We ran RPBE//rev-vdW-DF2 on the surface reaction SiH₂Cl₂* → SiHCl₂* + H* on CoSi (100), Co/Si-terminated, carrying 1.9 EtCp per nm² beforehand (slab cell with a surface area of 1.56 nm²) and found that its activation barrier for the back reaction starting from separately adsorbed products is 0.34 eV and its ETS − E(gas-phase reactant) is -0.23 eV.